crystal; space group; theory; electron mass in the lightest direction [mₑ]; electron mass in the heaviest direction [mₑ]; electrons' distance to the next band at their edge [eV]; electrons' least distance to the next band, among the states near their edge [eV]; distance from the electrons' edge to the other spin's [eV]; hole mass in the lightest direction [mₑ]
Zn4SeS3; R3m; r2SCAN; 0.19; 0.19; 1.09; 0.98; 0.00; 0.61
AlGeTe3; R-3; r2SCAN+rVV10; 0.24; 0.82; 0.25; 0.11; 0.00; 0.33